Calculated properties

At the PET-OMAD-S+D3(BJ) (machine-learned potential) level, neutral V_Te (site 3 of 4) in trigonal Cd₅ZnS₂Te₄ (space group P3m1) (48-atom host supercell, chemical potentials taken from the elemental phases) shows a formation energy of 2.05 eV. At the DFT-PBEsol level, neutral V_As in orthorhombic Ga₄NPAs₂ (space group Amm2) (32-atom host supercell, chemical potentials taken from the elemental phases) shows a formation energy of 1.70 eV. At the DFT-HSE06 level, neutral Co_Pt in tetragonal CoPtNi₂Al₄ (space group I4/mmm) (32-atom host supercell, chemical potentials taken from the elemental phases) (remark: doubtful: it includes the strain energy of another functional's geometry) shows a formation energy of 0.97 eV. According to DFT-HSE06, neutral V_Ni (site 1 of 5) in monoclinic Ni₇Sn₈ (space group P2/m) (30-atom supercell, Ni-rich conditions) (remark: doubtful: it includes the strain energy of another functional's geometry) has a formation energy of 0.61 eV. At the DFT-PBEsol level, a neutral Mg vacancy in Ca4MgSn3 (space group C2/c) (32-atom cell, from the pure elements) shows a formation energy of 1.84 eV. At the DFT (LDA) level, neutral V_S (site 6 of 6) in monoclinic MgCd₄HgS₆ (space group Cm) (36-atom host supercell, chemical potentials taken from the elemental phases) (remark: doubtful: it includes the strain energy of another functional's geometry) shows a formation energy of 3.14 eV. At the DFT-HSE06 level, neutral Scᵢ in rhombohedral Sc₇NiCl₁₂ (space group R3̄) (40-atom host supercell, chemical potentials taken from the elemental phases) (remark: doubtful: it includes the strain energy of another functional's geometry) shows a formation energy of 1.79 eV. At the DFT-PBEsol level, neutral V_In (site 1 of 4) in monoclinic In₄AlP₂As₃ (space group Cm) (30-atom host supercell, chemical potentials taken from the elemental phases) (remark: doubtful: this method may have relaxed the cell to another structure than the given one) shows a formation energy of 3.84 eV. At the BEEF-vdW level, a neutral Ir-on-Co antisite (site 2 of 2) in Mn2IrCo2PtGa2 (space group P-4m2) (32-atom cell, from the pure elements) (remark: doubtful: it includes the strain energy of another functional's geometry) shows a formation energy of -0.11 eV. At the DFT (LDA) level, neutral V_Ba in tetragonal Ba₂Au₃Sn₄Ge (space group P4̄m2) (30-atom host supercell, chemical potentials taken from the elemental phases) (remark: doubtful: it includes the strain energy of another functional's geometry) shows a formation energy of 3.77 eV. According to r2SCAN+rVV10, neutral V_La in tetragonal KLaFe₂O₆ (space group P4/mmm) (40-atom host supercell, chemical potentials taken from the elemental phases) has a formation energy of 12.99 eV. At the DFT-HSE06 level, neutral Al_Zn in hexagonal PtZn₂Al (space group P6₃/mmc) (32-atom host supercell, chemical potentials taken from the elemental phases) (remark: doubtful: it includes the strain energy of another functional's geometry) shows a formation energy of -0.56 eV.